crystal & symmetry & case & functional & theoretical energy of the lowest unoccupied state relative to the highest occupied state [eV] \\
\hline
Ge₅C₃ & P4̄3m & - & HSE & 0.000 \\
Hg₃Zn₄Se₂Te₅ & Cm & - & GGA-PBEsol & 0.000 \\
In₂Ga₂AsSb₃ & P1 & Al substitutional on Ga (next to 4 Sb), 1 in 8 & GGA-PBEsol & 0.000 \\
Ge₃SiO₈ & P2 & Bi substitutional on Ge (site 1 of 3), 1 in 6 & mBJ & 0.000 \\